Computed values

Within B3LYP-D4/C-PCM, the second transition state in the aqueous cleavage of the B-N bond of B(OH)2-NHBH2 (a cluster model of boron nitride) by water (3 further explicit waters, in pure water, associative path; at this point: 3 H transfers) is found to have a B-N distance (bond to the leaving group) of 1.598 Å and a magnitude of the imaginary frequency of 1004 cm-1.